First-principles data

| compound | symmetry | system | functional | remark | result |
|---|---|---|---|---|---|
| a-InGaZnO4 (cooling rate 270 K/ps) | - | O atom (bonded to 2 In, 1 Ga and 1 Zn; to 1 In, 1 Ga and 1 Zn without the defect; 2.97 Å from the defect) at interstitial H (charge -1; as a hydroxyl; nearest metals Ga at 2.4 Å, In at 2.5 Å, Zn at 2.6 Å, In at 2.7 Å and Zn at 2.7 Å) | DFT-r2SCAN | not checked against measurements; a learned potential made the glass; it may ionize in a larger cell; metals trap two of the electrons, and in HSE06 such forms are almost never as stable as charge +1; includes a lasting rearrangement of the glass; without the cell's charged background, about 0.2 eV higher per unit of positive charge; with the core hole its sign may differ | O 1s XPS binding energy shift (initial-state approximation) referenced to the mean of all O sites in the defect-free film -0.08 eV; O 1s binding energy shift in the initial-state approximation, relative to the same atom without the defect -0.08 eV |
| an interstitial N2 molecule in amorphous In-Zn oxide (In:Zn = 1:3) | - | at a site beside a void where it rests at charge 0 as an N2 molecule, with N bonded to Zn at 2.27 Å, and N bonded to no metal, Fermi level at the conduction band minimum, against N2 gas | HISS | a learned potential made the glass; not checked against measurements; without dispersion; one site in one model | ΔEf (charge 0) 1.50 eV |
| S⁺ + Re + 2e⁻ channel in the electron ionization of gas-phase ReS | - | - | ωB97M-V//ωB97X-D3(BJ) | not checked against measurements; a ground state's spin is unsure | thermochemical threshold at 0 K 13.85 eV |
| Ir/Ir via interface, fcc (111) on both sides, with 3.5 F atoms/nm² at the interface | - | listed from the bottom up, close-packed rows parallel, the two leads aligned | DFT-PBEsol | the same calculation in r2SCAN missed its lab check; an idealized interface | smallest work of separation among the possible fracture planes 3.94 J/m2 |
| a-SiO2 with an OH site density of 4.1 sites/nm² | - | reaction Ru(PhEt)(Et-chd) → Ru(PhEt)* + Et-chd (Ru(PhEt)(Et-chd) = (1-ethyl-1,4-cyclohexadiene)(ethylbenzene)ruthenium) at a full inhibitor layer of acetic acid (bound by AcOH + OH* → C2H3O2* + H2O; 3.4 per nm²), less one molecule per cell,, 1.45 nm² cell | optB88-vdW//r²SCAN+rVV10 | not checked against measurements; crowded by its periodic images; from a constrained structure, not a true saddle; one patch of a glass that a learned potential made; the constraint may raise the top; the slab has a lower form; the true top may be higher | activation barrier relative to the adsorbed state 2.55 eV |
| gaseous Mo(OH)3 | - | name: trihydroxomolybdenum | B2GP-PLYP-D3(BJ)//ωB97X-D3(BJ) | not checked against measurements; a ground state's spin is unsure | adiabatic IP 7.42 eV |
| an antiparallel bilayer of ZrSe2 midway between AbC AcB and AbC BaC stacking | - | sites lettered from the bottom, anions in capitals, doped by two symmetric gates, carriers at 300 K, atoms held fixed | r²SCAN+rVV10 | not checked against measurements | electronic free energy relative to AbC AcB stacking with 3×10¹³ holes per cm² 12.77 meV per unit cell; electronic free energy relative to AbC AcB stacking with 1×10¹³ holes per cm² 13.03 meV per unit cell; electronic free energy relative to AbC AcB stacking with 0.3×10¹³ holes per cm² 13.06 meV per unit cell; electronic free energy relative to AbC AcB stacking with no carriers 13.08 meV per unit cell; electronic free energy relative to AbC AcB stacking with 0.3×10¹³ electrons per cm² 13.08 meV per unit cell; electronic free energy relative to AbC AcB stacking with 1×10¹³ electrons per cm² 13.01 meV per unit cell |
| BaPb | Cmcm | r2SCAN structure, axes c < a < b | LAK + Boltzmann transport with a constant relaxation time | the same calculation in r2SCAN missed its lab check on Hall coefficients for a constant mean free path; a component's sign depends on the scattering that is assumed; so anisotropic that a polycrystal's value can lie far from the mean | ordinary low-field Hall coefficient RH for B ∥ a at 295 K (negative for electrons) -30.4 ×10⁻¹⁰ m³/C; ordinary Hall coefficient R0 at 295 K in a weak field parallel to b (negative for electron-like carriers) 8.60 ×10⁻¹⁰ m³/C; 295 K low-field ordinary Hall coefficient (B along c, electrons negative, holes positive) -22.8 ×10⁻¹⁰ m³/C; ordinary Hall coefficient R0 in the weak-field limit at 295 K, averaged over directions (negative for electron-like carriers) -14.9 ×10⁻¹⁰ m³/C |
| baddeleyite-type HfO2 | - | Ir in an interstitial position (Ir_i), net spin 0 μB at charge +1 and 1 μB at charge 0 | HISS | one charge is never the lowest (negative U); this method missed its lab check | (+/0) thermodynamic transition level above the valence band edge 5.87 eV; (+/0) thermodynamic transition level below the conduction band edge 0.71 eV |
| Pt5Se4 | P21/c | r2SCAN structure, axes b < a < c | LAK | - | vF (Fermi-surface average) 5.52 ×10⁵ m/s |
| Zr in place of Hf at the 180° domain wall on (100) in polar orthorhombic (Pca21) Hf0.5Zr0.5O2 | - | with the tetragonal pattern reversed and the polar layers in register, cations ordered in planes that alternate along c, charge 0, defect at (0, 0, 0) of the non-polar parent's cell, one defect per 51 Å² of wall, wall moving with oxygen crossing the cation plane | LDA on r²SCAN+rVV10 geometries | not checked against measurements | domain-wall step barrier through the defect, easier direction 0.089 eV; Eb (wall step through the defect, harder direction) 0.104 eV; highest overall energy barrier for domain-wall motion past the defect in the easier direction 0.165 eV; overall energy barrier for the domain wall to pass the defect, harder direction 0.171 eV; activation energy for motion of an equal area of pristine domain wall 0.138 eV |
| cleavage of the Si–Si bond in the Si cluster model Si(OH)2F-SiH3 by aqueous HF2⁻ | - | 3 further explicit waters, etchant at 1 mol/L, associative path | ωB97M-V/C-PCM//B3LYP-D4 | this method missed its lab check; the change with temperature is unreliable | decadic logarithm of the Eyring–Polanyi rate per bond in s⁻¹ at 80 °C with etchant at 1 mol dm⁻³ 2.6 |
| ZnO | P63mc | interstitial He at the I2 stacking fault on (0001), charge 0 | HSE06 on r²SCAN geometries | not checked against measurements | segregation energy at the lowest-energy site in the fault (negative = bound) 0.277 eV; ΔE_seg (most favorable site near the fault, negative = segregation favored) -0.001 eV |
| a bilayer of WSSe (S-W-Se from the bottom) on MoSSe (S-Mo-Se from the bottom) sliding from AbA BcB to AbA CaC stacking | - | sites lettered from the bottom, anions in capitals, strained to a common lattice | rev-vdW-DF2 | not checked against measurements | lattice constant a 3.231 Å; shift in the vacuum electrostatic potential step, Δ(V_above − V_below) 117.2 mV; switchable P_2D (half the absolute change in vertical dipole per area) 0.519 pC/m |
| β-Si3N4 | - | S in an interstitial position (S_i), in the lowest form on its migration path | DFT-HSE06 | not checked against measurements | relaxation volume in charge state 0 4.5 Å3 |
| rocksalt ZrN | Fm-3m | Zr vacancy (V_Zr) | DFT-PBEsol | not checked against measurements | relaxation volume -3.0 Å3; slope of the defect formation energy versus biaxial strain in the (001) plane (tensile positive) 82 meV/%; strain coefficient of the formation energy for uniaxial stress along [100], tension positive 34 meV/% |
| cubic Pd | Fm-3m | foreign In atom on the (111) crystal face, unreconstructed, with the B step (close-packed, with a triangular microfacet), on the vicinal (332) surface with terraces 12.7 Å wide, one In per 8.2 Å of step, with In as an adatom on the terrace, in an fcc hollow | DFT-PBEsol | - | Δz above the unrelaxed top layer of the terrace 2.14 Å; shortest indium-palladium distance 2.66 Å |
| theta-TaN | P-6m2 | Ge migration by the vacancy mechanism, path: the lowest for long-range travel within one plane, on Ta's site, paired with a vacancy of Ta | DFT-PBEsol | not checked against measurements | migration energy ΔEm 2.95 eV |
| amorphous Al2O3 with 7.2 OH per nm² | - | reaction [C2H3O2]* + AlMe3 → Me* + [C2H3O2]AlMe2* (AlMe3 = trimethylaluminium) at a full inhibitor layer of acetic acid (bound by AcOH + OH* → C2H3O2* + H2O; 5.4 per nm²), less one molecule per cell,, 1.11 nm² cell, gas at 10 Pa | transition-state theory on HSE06-D3(BJ)//r²SCAN+rVV10 | not checked against measurements; a chelated product may be lower; one patch of a glass that a learned potential made; other bonds change too; the product can fall back, so it assumes a further step that takes 1 s; the reference layer relaxed to a lower form; the slab has a lower form; with estimated vibrations | log₁₀ of the net reaction rate per surface site (s⁻¹) at 150 °C, side reactions ignored -13.9; log₁₀ of the net reaction rate per surface site (s⁻¹) at 250 °C, side reactions ignored -12.4; log₁₀ of the net reaction rate per surface site (s⁻¹) at 350 °C, side reactions ignored -12.9 |
| gaseous BMe(NH2)2 | - | name: diamino(methyl)borane | CCSD(T)//ωB97X-D3(BJ) | not checked against measurements | adiabatic IP 9.18 eV |
| H at the Σ3 (112)[1-10] symmetric tilt grain boundary in fcc Cu | - | interstitial, 3.19 solute atoms per nm² | PBEsol + Landauer transport | the same calculation in r2SCAN missed its lab check on pure metals' clean boundaries; may not be converged | solute-induced increase in specific grain boundary resistance 0.074 fΩ m²; resistance-area product 0.178 fΩ m²; mean electron reflection probability 16.7 %; Landauer conductance per unit cross-sectional area 0.9396 ×10¹⁵ S/m² |
| SiO2-covered Si(110) (model #2) | - | Si atom (bonded to 3 Si at 2.36 to 2.42 Å; 0.0 Å from the defect's centre; 0.9 Å into the Si from the interface) at a Si dangling bond (backed by three Si, a centre of the Pb family) (charge -1; 0.9 Å into the Si from the interface) in a stack | HSE06 ΔSCF | atoms' shifts narrowly missed their lab check; one small model of the interface; the frozen core made Si's shifts 12% too large in test molecules | Si 2p core-level shift relative to the same atom in the defect-free structure -1.56 eV |
| amorphous In-Zn mixed oxide with a molar In-to-Zn ratio of 1:5 | - | Zn atom (with a share of the trapped electrons; neighbours O at 1.95 and 2.00 Å; nearest metal Zn at 2.42 Å; 1.94 Å from the defect) at an O vacancy holding one H (charge -1; as H on metal; the missing O was bonded to 4 Zn; nearest metals Zn at 1.8 Å, Zn at 1.9 Å, Zn at 2.2 Å, Zn at 2.8 Å and Zn at 3.4 Å) | LAK on r²SCAN geometries | such values missed their lab check; a learned potential made the glass; it may ionize in a larger cell; metals trap two of the electrons, and in HSE06 such forms are almost never as stable as charge +1 | ⁶⁷Zn NMR quadrupolar coupling parameter C_Q 39.8 MHz; EFG asymmetry parameter η 0.40 |
| cyclo-C(CH3)CH2CH2CHCH adsorbed on Rh(111) | - | - | rev-vdW-DF2 | - | adsorbate net charge from Bader charge analysis -0.07 e; adsorption-induced work function change at a coverage of one adsorbate per 1.01 nm² -1.05 eV; top harmonic vibrational frequency of the adsorbed species 3012 1/cm |